DFT results

compound  method  remark  result  observed
nickel monoboride (111) (Cmcm) grown on praseodymium oxysulfide (011̄1) (P3̄m1)  r²SCAN+rVV10  this method failed a lab check: work of separation  separation work 1.62 J m⁻²  -
Pmc21 AlGaN2(100) [wurtzite (11-20)] on P-4m2 Ga2AsP(100) [zincblende (110)]  r²SCAN+rVV10  -  separation work 1.37 J m⁻²; minimum atom–atom distance between film and substrate 1.79 Å; interface dipole -0.27 eV  -
zinc telluride (110) (F4̄3m)/InGaAs₂(100) (P4̄m2) [zincblende (110)] stack, coincidence cell 3  HSE  this method missed its lab check  valence-band edge of ZnTe above that of InGaAs₂ -0.23 eV; conduction-band edge of ZnTe above that of InGaAs₂ 1.22 eV  -
rock salt-type sodium chloride (001) with an aluminum(111) overlayer  r²SCAN+rVV10  this method failed a lab check: a work of adhesion's change between two substrates  ideal work of separation (W_sep) 0.25 J m⁻²; work of adhesion Wad (at most 2γ_metal) 0.25 J m⁻²; Young's contact angle 139 °  Al on NaCl: work of adhesion 0.334 J/m²